Simulation summary

DFT-HSE06 run on Al2In2PAsSb2 [Cm] finished: minimum first-shell coordination distance d_min of In = 2.557 Å, first-shell In bond distance (max.) = 2.814 Å
rVV10 run on beta-GaSe [P63/mmc], +0.75% uniaxial strain along [1-100] finished: strain energy = 0.349 meV/atom, uniaxial stress (+ tensile, − compressive) = 0.577 GPa
DFT-PBEsol run on B2PSb [R3m] finished: enthalpy of formation = 0.12 eV/atom
DFT-PBEsol run on Sn2SiGeSe6 [R3] finished: longitudinal acoustic velocity (polycrystalline average) = 3.580 km/s, transverse elastic wave velocity in the polycrystal = 1.700 km/s, Debye temperature derived from elastic moduli = 197.1 K